Calculated properties

DFT-r2SCAN predicts that ScNb2Mn3 (P4/mmm) has an electronic density of states near the Fermi level (within about 0.2 eV) of 0.815 states/eV per atom, a spin polarization ratio near the Fermi energy of -26.03 % and a largest on-site spin moment of 3.372 Bohr magnetons.

HSE12s gives TiIrCu2 intermetallic (P4/mmm) an electronic density of states near the Fermi level (within about 0.2 eV) of 0.602 states/eV per atom and an average electron speed at the Fermi level of 3.476 10⁵ m/s.

DFT (LDA) gives VNi6Bi intermetallic (P4/mmm) (-1% biaxial strain in the (001) plane) (remark: doubtful: the average over energy may be far from the value at the Fermi level itself, and can even change the other way) an electronic density of states near the Fermi level (within about 0.2 eV) of 0.807 states/eV per atom.

GAM gives Fe2Co3Ni (P4mm) an electronic density of states near the Fermi level (within about 0.2 eV) of 1.035 states/eV per atom, a spin polarization ratio near the Fermi energy of -71.78 % and a largest on-site spin moment of 2.852 Bohr magnetons.

TPSS gives yttrium zirconium nitride (Y2ZrN3) (I4/mmm) an electronic density of states near the Fermi level (within about 0.2 eV) of 0.187 states/eV per atom.

optB88-vdW predicts that SnSi3Ge4 (R3m) has an electronic density of states near the Fermi level (within about 0.2 eV) of 0.052 states/eV per atom.

WC+SOC predicts that γ-MoC (P-6m2) has an electronic density of states near the Fermi level (within about 0.2 eV) of 0.214 states/eV per atom and an average electron speed at the Fermi level of 5.618 10⁵ m/s.

DFT-PBEsol gives ScHfZr3 intermetallic (Cm) (+1.6% biaxial strain in the (001) plane) an electronic density of states near the Fermi level (within about 0.2 eV) of 1.466 states/eV per atom, a ΔE vs. the undeformed cell of 4.880 meV atom⁻¹ and an avg. in-plane stress (+ = tension) of 2.053 GPa.

DFT-r2SCAN gives YAsTe (P4/nmm) (at 4.5 GPa) an electronic density of states near the Fermi level (within about 0.2 eV) of 0.324 states/eV per atom.

MS0 gives La2YTi intermetallic (Pmmm) (on the lattice of La2YSc) (remark: doubtful: it relaxed to a cell whose proportions differ from the given one's by over 8%) an electronic density of states near the Fermi level (within about 0.2 eV) of 1.402 states/eV per atom and an average electron speed at the Fermi level of 2.505 10⁵ m/s.

WC gives TiZn3Ga3 (R-3m) an electronic density of states near the Fermi level (within about 0.2 eV) of 0.315 states/eV per atom.

DFT-r2SCAN predicts that barium strontium fluoride (BaSrF2) (R-3m) (+3% biaxial strain in the (0001) plane, other dimensions held) has an electronic density of states near the Fermi level (within about 0.2 eV) of 0.234 states/eV per atom, an average electron speed at the Fermi level of 2.782 10⁵ m/s, a ΔE vs. the undeformed cell of 12.82 meV atom⁻¹ and an avg. in-plane stress (+ = tension) of 2.241 GPa.

DFT-HSE06 predicts that Al2LaPtGa intermetallic (I4mm) has an electronic density of states near the Fermi level (within about 0.2 eV) of 0.397 states/eV per atom.

DFT-PBEsol predicts that Mg2CdNi3Zn2 intermetallic (Immm) has an electronic density of states near the Fermi level (within about 0.2 eV) of 0.355 states/eV per atom.

DFT-HSE06 predicts that strontium gold copper silicide (SrAuCuSi2) (I-4m2) (+1.6% uniaxial strain along [001], other dimensions held) has an electronic density of states near the Fermi level (within about 0.2 eV) of 0.262 states/eV per atom, a ΔE vs. the undeformed cell of 2.691 meV atom⁻¹ and a uniaxial stress σ (positive in tension) of 2.563 GPa.

rVV10 gives ZrTe2 (P63mc) (on the lattice of TiTe2) an electronic density of states near the Fermi level (within about 0.2 eV) of 0.392 states/eV per atom.